First-principles data

Hg2Zn3Se3STe [Pm, No. 6] was studied in r²SCAN, where its V/N equals 26 Å3/atom.

Within SevenNet-0 (machine-learned potential), a (11-20)-oriented surface of trimagnesium dinitride [R-3c, No. 167] (slab thickness = 5.4 Å) is found to have a surface energy γ of 1.3 J/m2.

Within GGA-PBEsol, neutral antisite Ge on the vanadium sublattice (site 2 of 3) in V7Ge [I4/mmm, No. 139] (32 atoms/cell) is found to have a density of electronic states g(E) within roughly 0.4 eV on either side of the Fermi level of 1.064 states/eV per atom.

A (100)-oriented surface of CsLi2Sb [Pmmn, No. 59] (slab thickness = 9.5 Å) was studied in GGA-PBEsol, where its calculated E_g^dir equals 1.299 eV.

Within HSE, Ti2Ru4PtAl3 [R3m, No. 160] is found to have a calculated band gap E_g of 0.0 eV.

Within PET-OMat-S (machine-learned potential), a neutral Ca vacancy (site 3 of 5) in SrCa11 [P4/mmm] (24-atom cell, Sr-rich) is found to have a formation energy of 1.0 eV.

Sc2Pd2Sn [P4/mbm, No. 127] was studied in PET-OMat-S (machine-learned potential), where its elastic stiffness c44 equals 42.30 GPa, its polycrystalline Poisson's ratio ν (Hill average) equals 0.335, its aggregate compressional wave velocity V_P equals 4.511 km s⁻¹, its polycrystalline transverse sound velocity equals 2.247 km s⁻¹ and its Debye temperature from elastic constants equals 279.5 K.

Neutral antisite As on the P sublattice (site 2 of 2) in GaAl6P4As3 [Imm2, No. 44] (28-atom supercell, elemental reference states) was studied in HSE (remark: doubtful: it includes the strain energy of another functional's geometry), where its formation energy equals 0.2 eV.

In4AlAs3Sb2 [Cm] was studied in GGA-PBEsol, where its formation enthalpy equals -0.2 eV atom⁻¹.

Within HSE, the (010) surface of Y6CoBr10 [P-1] (8.0 Å film) is found to have a calculated band gap E_g of 0.9 eV.

Within GW (G₀W₀@PBE), Li8Te3S [Pm-3m, No. 221] is found to have a calculated band gap E_g of 3.6 eV.

Neutral antisite Al on the Y sublattice in YNi4Al [Cmmm, No. 65] (36 atoms/cell) was studied in GGA-PBEsol, where its density of electronic states g(E) within roughly 0.4 eV on either side of the Fermi level equals 0.705 states/eV per atom.

Within GGA-PBEsol, neutral antisite In on the Ti sublattice in Ti6PtIn [Pm-3, No. 200] (32 atoms/cell) is found to have a density of electronic states g(E) within roughly 0.4 eV on either side of the Fermi level of 1.165 states/eV per atom.

Within BLYP, a Ge substitutional on Bi in CsLi2BiBr6 [R-3, No. 148] (substitution level 1/4) is found to have a M_tot per cell of 0.999 μB and a maximum site-projected spin moment of 0.214 μB.

Within LDA, the neutral Lu vacancy in KLuO2 [P63/mmc, No. 194] (32-atom supercell, elemental reference states) (remark: doubtful: it includes the strain energy of another functional's geometry) is found to have a formation energy of 13.1 eV.

Within mBEEF, Ni4MnFe3 [I4/mmm, No. 139] is found to have a net magnetization of 1.8 μB/atom.

Within GGA-PBEsol, a (101)-oriented surface of Li2CuSn2 [I41/amd, No. 141] (slab thickness = 8.6 Å) is found to have a density of electronic states g(E) within roughly 0.2 eV on either side of the Fermi level of 0.335 states/eV per atom.

Within GGA-PBEsol, a thin film exposing the (101) face of Ti2Ni (~14 Å slab cut parallel to {310} of the cubic parent structure, with Zr occupying the outermost Ti sites) is found to have an electron work function of 3.2 eV.

Within MGGAC, the (11-20) surface of CaTiSb2 [R3m] (4.0 Å film) is found to have an electron affinity of 3.9 eV.

Within vdW-DF-C09, CsRb3C4O4 [Amm2, No. 38] (remark: doubtful: it includes the strain energy of another functional's geometry) is found to have a mixing enthalpy with respect to I4/mmm CsCO and I4/mmm RbCO of 6.796 meV per atom.

Within HSE, a (11-20)-oriented surface of potassium tantalum oxide [R-3, No. 148] (slab thickness = 5.4 Å) is found to have a valence band maximum below the vacuum level of 6.9 eV.

Within GGA-PBEsol, HfTa2Zr3GaBi2 [Amm2, No. 38] is found to have a V/N of 21 Å3/atom.

Within HSE, Hf3ZrTi2N6 [P4/mmm, No. 123] is found to have a density of electronic states g(E) within roughly 0.4 eV on either side of the Fermi level of 0.324 states/eV per atom.

P substituting for O (4-fold site) in ZnGeO3 [Pnma] (1 in 24) was studied in SevenNet-l3i5 (machine-learned potential), where its substitutional energy equals 4.6 eV.

Within GGA-PBEsol, a thin film exposing the (100) face of LaAgAsF (thickness ≈ 8 Å, indices referred to the ordered cell, Br substituted for the outermost F) is found to have an electron work function of 4.3 eV.

BaSr3SnS5 [Cm, No. 8] was studied in GGA-PBEsol (remark: doubtful: the cell and its end members may not have kept one structure), where its mixing enthalpy with respect to I4/m Sr4SnS5 and I4/m Ba4SnS5 equals 10.45 meV per atom.

The neutral Ta vacancy in Ti8Ta2C5 [P-1, No. 2] (30-atom supercell, elemental reference states) was studied in GGA-PBEsol, where its formation energy equals 4.3 eV.

Within PBEsol+DMFT, nickel monoboride [C2/c, No. 15] is found to have a largest local d moment surviving at long times in the paramagnet of 0.074 μB and a highest instantaneous on-site magnetic moment of the d electrons of 1.057 μB.

V5P3 [P63/mcm] was studied in PBEsol+DMFT, where its largest local d moment surviving at long times in the paramagnet equals 0.313 μB and its highest instantaneous on-site magnetic moment of the d electrons equals 1.909 μB.

Within N12, Pt substituting for Ge in α-cristobalite GeO2 [P41212] (1 in 8) is found to have a M_tot per cell of 2 μB and a maximum site-projected spin moment of 0.843 μB.

Within r²SCAN, a (101)-oriented surface of Ag2Cu5 [I4/mmm, No. 139] (slab thickness = 8.2 Å) is found to have a mean nearest-neighbour distance of 2.484 Å, a film thickness t from the outermost nuclear positions of 7.397 Å and a minimum atomic pair distance r_min of 2.382 Å.

The neutral In vacancy in AuInSn [P63mc, No. 186] (24-atom supercell, elemental reference states) was studied in r2SCAN+SOC (remark: doubtful: it includes the strain energy of another functional's geometry), where its formation energy equals 0.5 eV.